First-principles data

| formula | space group | method | remark | energy of mixing ΔE_mix (reference states: MnRh3Ga2 and MnRu3Ga2, both in space group Cmmm) [meV per atom] |
|---|---|---|---|---|
| monoclinic MnRu2RhGa2 | C2/m | AM05 | not the ground state; doubtful: it includes the strain energy of another functional's geometry | -1.892 |